{"formula": "bare C54-TiSi2(001)", "case": "C atom (bonded to 3 H and Al, and to Ti of the surface; one of 3 alike) of intact adsorbed AlMe3, coverage 0.64 per nm²", "xc": "r2SCAN ΔSCF on r2SCAN+rVV10 geometries", "remark": "not checked against measurements; the thin slab distorts; the surface is metastable, as it has a lower form; a bond of the surface opens", "core-level C 1s binding-energy shift (relative to C bonded to 3 H and Al in gaseous AlMe3, after adding the adsorbate-free surface's work function) [eV]": -1.59, "initial-state part of the C 1s shift (relative to C bonded to 3 H and Al in gaseous AlMe3, after adding the adsorbate-free surface's work function) [eV]": 1.16, "final-state (screening) part of the C 1s shift (relative to C bonded to 3 H and Al in gaseous AlMe3, after adding the adsorbate-free surface's work function) [eV]": -2.75}
{"formula": "bilayer-stepped 4H-SiC(000-1):H surface", "case": "reaction NH3(g) + H* → NH2* + H2(g) (exchange with a surface group; the two bonds swap partners) at a surface Si atom at a step's edge, surface cell area 2.62 nm²", "xc": "RPBE//r2SCAN+rVV10", "remark": "not checked against measurements", "adsorption energy before reaction (negative if bound) [eV]": 0.03, "reaction energy (from the separated reactants to the separated products) [eV]": 0.00, "reaction energy (from the separated reactants to the adsorbed products, before desorption) [eV]": 0.03, "desorption energy of the gaseous product [eV]": -0.03}